Computed values

At the r²SCAN level, NbPdGe in P63mc shows a density of states within about 0.2 eV of the Fermi level of 0.625 states/eV per atom, a Drude plasma energy (mean over directions) of 2.763 eV, a Drude plasma energy (in the basal plane) of 2.345 eV, a Drude plasma energy (along c) of 3.451 eV, a resistivity times mean free path, ρλ (mean over directions) of 19.12 10⁻¹⁶ Ω m² and a resistivity times mean free path, ρλ (in the basal plane) of 25.62 10⁻¹⁶ Ω m².

At the GGA-PBEsol level, CdO in Fm-3m (-1.2% biaxial strain in the (001) plane) shows a density of states within about 0.2 eV of the Fermi level of 0.174 states/eV per atom, a mean Fermi velocity of 2.322 10⁵ m/s, an energy relative to the unstrained cell of 2.788 meV/atom and a mean in-plane stress, positive in tension of -2.849 GPa.

At the r²SCAN+SOC level, YPdAl2 in Cmcm shows a density of states within about 0.2 eV of the Fermi level of 0.418 states/eV per atom.

According to v2-sregTM, SrMgZnGa2 in I-4m2 has a density of states within about 0.2 eV of the Fermi level of 0.397 states/eV per atom.

According to LDA, ordered Hf1.5Ti0.5Rh in P4mm has a density of states within about 0.2 eV of the Fermi level of 0.676 states/eV per atom.

At the HSEsol level, Cu3Zn in Pmm2 shows a density of states within about 0.2 eV of the Fermi level of 0.230 states/eV per atom and a mean Fermi velocity of 10.90 10⁵ m/s.

At the OFR2 level, SnPb2CGe2 in I-4m2 (+1.8% shear strain between [001] and [110]) shows a density of states within about 0.2 eV of the Fermi level of 0.260 states/eV per atom, an energy relative to the unstrained cell of 1.285 meV/atom and a shear stress of 0.606 GPa.

According to MS0, IrNiCu in I4mm (at 2.5 GPa) has a density of states within about 0.2 eV of the Fermi level of 1.137 states/eV per atom and a mean Fermi velocity of 3.074 10⁵ m/s.